formula, symmetry, case, theory, result
Nb6Mo5Mn, Immm, "(001) surface, 13.4 Å film", SevenNet-l3i5 (machine-learned potential), surface energy per unit area 2.19 J/m2
WMo3ReS10, Cm, "ultrathin sheet, 2 layers", BEEF-vdW, vacuum work function 4.46 eV